DFT results

According to ωB97M-V//ωB97X-D3(BJ), the NO2 + H⁻ channel of DEA to gaseous HONO (parent molecule: nitrous acid) (remark: not checked against measurements) has an Eth (thermochemical, 0 K) of 2.59 eV. At the r²SCAN+rVV10 level, Hf0.5Zr0.5O2 (Pca2₁) doped with Si at 3.12% of the cation sublattice (stress-free, one quasi-random Zr16Hf15SiO64 cell) shows a mean Born dynamical charge of Si of 4.10 e, a mean Born dynamical charge of Hf of 5.24 e, a mean Born dynamical charge of Zr of 5.32 e and a mean Born dynamical charge of O of -2.62 e. At the transition-state theory on HSE06-D3(BJ)//r²SCAN+rVV10 with a ωB97M-V cluster correction level, the reaction SnCl2(g) + H* → SnHCl2* (insertion in a surface bond) at a surface Si atom on H-covered Si(001)-2×1 (2.36 nm² cell) (remark: not checked against measurements) shows a base-10 logarithm of the forward reaction rate constant (s⁻¹) from the adsorbed complex at 800 °C of 5.4 and a base-10 logarithm of the forward reaction rate constant (s⁻¹) from the adsorbed complex at 1000 °C of 6.5. According to r²SCAN+rVV10, the reaction Si-N + H2O → Si-OH + H-N of one molecule with one Si-N bond in amorphous SiOCN (hydrogen content 11 at.%, cell composition Si40O40N18C10H14) (at one 1.73 Å bond picked as typical, with the attacked Si bonded to 2 O, 1 N and 1 C, and the leaving N to 3 Si at angles of 116° and 118° to the bond, in the product) (remark: the glass is a bond-switching model; the attacked bond doesn't fully break) has a leaving-group distance d(Si–N_lg) at the attacked Si of 2.00 Å, a separation between the Si under attack and the incoming molecule's O of 1.72 Å, an O(molecule)–H(transferred) distance of 3.44 Å and a distance of the transferred hydrogen atom from the leaving nitrogen atom of 1.03 Å. According to r²SCAN+rVV10, one Si atom + free-standing SV graphene (one C vacancy) (remark: barely checked against measurements) has an adsorption energy at the most favorable site (isolated-atom reference, positive if exothermic) of 8.67 eV. According to PBE0-D3(BJ), gaseous GeCl4(OMe2) has a central-atom-to-ligand Ge-Cl distance of 2.115 Å, a central-atom-to-ligand Ge-O distance of 3.304 Å, an IAO partial charge of the central Ge atom of 1.03 e and a q(Ge) of the central atom from Bader analysis of 2.00 e. According to harmonic transition-state theory on RPBE//rev-vdW-DF2, Mo(N(CH3)2)2* → Mo(N(CH3)2)* + N(CH3)2* on the Mo(111) surface has a log10(kf/s⁻¹) at 200 °C of 9.4, a log10(kf/s⁻¹) at 300 °C of 10.2, a log10(kf/s⁻¹) at 400 °C of 10.7 and a log10 of the reverse rate coefficient in s⁻¹ per surface site at 300 °C, for unit coverages of the reacting species of 11.2. At the DD-PBE0 on HSE06 geometries level, hafnium-site chromium in m-HfO2 (charge -2, spin 2, about C1 symmetry, nucleus: O with 3 Hf at 2.06 to 2.15 Å, 2.71 Å from the atom with the most spin) (remark: the sign means little, as η is near 1) shows an eQV_zz/h at the ¹⁷O nucleus of -0.64 MHz. According to PBEsol (partly with r²SCAN force constants) + T-matrix and Boltzmann transport, aluminum-site gallium in alpha-Al2O3 (space group R-3c) (charge -2, Ga relaxed off the site, no free-carrier scattering, 1e20 defects/cm³, averaged over directions) (remark: the same calculation in r2SCAN missed its lab check on dopants that give free carriers; may not be converged in the phonon mesh) has a phonon thermal conductivity at 300 K with the defect's mass mismatch but unchanged force constants of 31.9 W/m-K. According to r²SCAN, F on O's site in a stack of orthorhombic Hf0.5Zr0.5O2 between TiN(111) electrodes (1.1 Å from the electrode's outer plane at interface 1, at a site bonded to 3 Ti + 1 Zr, 6.3×10¹³ per cm²) (remark: one site in one model; includes another atom's leaving its site; the oxide holds a little charge at the Fermi level; only its sign was checked against measurements) has a shift of the metal/oxide barrier for electrons (positive toward higher effective work function) of 0.00 eV. According to HISS, a near-interface hydrogen interstitial in SiO2/Si(001) model 2 (0.1 Å into the Si from interface 2, bonded to 2 Si at charge +1, bonded to 1 Si at charge -1) (remark: one site in one model; includes a wider rearrangement of the stack; the same calculation in HSE06 missed its lab check) has a spacing of the (q/q−1) and (q+1/q) charge transition levels, U_eff = ε(q/q−1) − ε(q+1/q), at q = 0 of 0.44 eV. According to optB88-vdW//rev-vdW-DF2, splitting of chemisorbed N(CH3)2 into adsorbed CH3NCH2 and a hydrogen adatom on Si-terminated MoSi2(112) with the tetragonal structure (remark: the same calculation in rev-vdW-DF2 missed its lab check) has an energy barrier for the surface reaction from the adsorbed initial state of 1.17 eV. At the r²SCAN+rVV10 level, the reaction 1/2 O2(g) → O(surface) on aluminum (110) surface, bare before adsorption, with 6.7 × 10¹⁴ O atoms/cm² adsorbed (0.90 nm² cell) (remark: this method missed its lab check; a rebuilt layer, which a real surface needn't reach) shows a mean differential reaction energy over the range from zero to this coverage of -4.72 eV and a mean reaction energy between 4.4 nm⁻² and this coverage of -5.05 eV. According to a collision-limit estimate on ωB97M-V//PBE0-D3(BJ), the gas-phase reaction MoCl5(SMe2) → MoCl5 + Me2S (remark: not checked against measurements) has an upper bound on log10(k∞/s⁻¹) at 200 °C of 9.6, an upper bound on log10(k∞/s⁻¹) at 300 °C of 11.1 and an upper bound on log10(k∞/s⁻¹) at 400 °C of 12.1. According to rev-vdW-DF2, SiHN(CH3)2/ScSi(010) (Sc/Si-terminated, axis convention c < a < b) (remark: the program warned about an electronic state) has a silicon–hydrogen bond length in the adsorbate of 1.60 Å. At the scalar-relativistic r²SCAN level, an isolated pair of neutral Cl and Ba atoms (lowest electronic state found) shows a highest occupied orbital eigenvalue εH at 1.2 Å of -2.70 eV, a highest occupied orbital eigenvalue εH at 1.3 Å of -2.00 eV, a highest occupied orbital eigenvalue εH at 1.4 Å of -1.98 eV, a highest occupied orbital eigenvalue εH at 1.5 Å of -2.49 eV, a highest occupied orbital eigenvalue εH at 1.6 Å of -2.54 eV and a highest occupied orbital eigenvalue εH at 1.8 Å of -2.59 eV. According to r²SCAN+rVV10, the reaction [C11H19O2]* + Ru(tmm)(CO)3 → [C11H19O2]Ru(tmm)(CO)2* + CO (Ru(tmm)(CO)3 = tricarbonyl(trimethylenemethane)ruthenium) at a full inhibitor layer of 2,2,6,6-tetramethyl-3,5-heptanedione (enol) (bound by Hthd + NH2* → C11H19O2* + NH3; 1.7 per nm²), less one molecule per cell, on amorphous Si3N4 film surface with NH2 and NH site densities of 4.3 and 4.3 nm⁻², respectively (1.16 nm² cell) (remark: an unconfirmed saddle; one patch of a glass that a learned potential made; the reference layer relaxed to a lower form; the slab has a lower form) has a reacting Ru···O separation at the transition state of 2.70 Å and a reacting Ru···C separation at the transition state of 2.79 Å. At the harmonic transition-state theory on rev-vdW-DF2 level, the reaction AlH(Me-amd)* → Al(Me-amd)* + H* on Rh(111) (Me-amd: N,N'-dimethylacetamidinate) (remark: this method missed its lab check on barriers) shows a log10(kf/s⁻¹) at 200 °C of 13.0, a log10(kf/s⁻¹) at 300 °C of 13.1, a log10(kf/s⁻¹) at 400 °C of 13.1 and a log10 of the reverse rate coefficient in s⁻¹ per surface site at 300 °C, for unit coverages of the reacting species of 12.9. According to ωB97M-V//ωB97X-D3(BJ), the formation of the CHF2OCF2⁺/F⁻ ion pair in electron collisions with free CF3OCHF2 molecules (parent molecule: difluoromethyl trifluoromethyl ether) (remark: not checked against measurements) has an Eth (thermochemical, 0 K) of 9.83 eV. According to r²SCAN, Be substituting for W at the (112) coherent twin boundary in W (space group Im-3m) has a Bader charge on Be at the site closest to the fault plane of 1.12 e, a d_min(Be–X) at the site nearest the fault plane, X = any neighboring atom of 2.721 Å, a beryllium Bader net charge away from the fault (bulk-like site) of 1.04 e, a Be nearest-neighbour distance far from the fault plane of 2.735 Å and a relaxation volume at a bulk-like site far from the fault plane of -4.6 Å3. According to r²SCAN, germanium-site boron in hexagonal GeO2 has a no. of unpaired electrons for defect charge +1 of 0.0, a no. of unpaired electrons for defect charge 0 of 1 and a no. of unpaired electrons for defect charge -1 of 0.0. At the r²SCAN level, an O atom (bonded to 2 Ga and 1 Zn at 1.83 to 2.04 Å) in amorphous Ga-Zn oxide (Ga:Zn = 5:1) (defect-free, quenched sample 2) (remark: such values missed their lab check; a learned potential made the glass; the sign means little, as η is near 1) shows a ¹⁷O QCC (C_Q) of -4.87 MHz and an electric field gradient asymmetry parameter of 0.94. At the r²SCAN-D4//ωB97X-D3(BJ) level, the unimolecular decomposition of CH2FBr(g) to CHFBr(g) and H(g) (remark: not checked against measurements) shows a BDE(0 K) of 3.98 eV. At the transition-state theory on rev-vdW-DF2//r²SCAN+rVV10 (no better than guessing on published processes) level, the initial uptake of MoO2Br2 after the inhibitor bis(dimethylamino)dimethylsilane (100 Pa; a full layer wherever it stays) on clean Mo(110) compared with amorphous SiO2 with an OH density of 4.1 nm⁻² (precursor at 10 Pa) (remark: this method missed its lab check on sticking probabilities; first steps on ideal surfaces, not a film's selectivity; one patch of a glass that a learned potential made; the slab has a lower form; this approach missed its lab check on selectivity; uptake on Mo(110) is rough) shows a decadic logarithm of the uptake rate ratio r(Mo(110))/r(SiO2) at 250 °C of 7.2.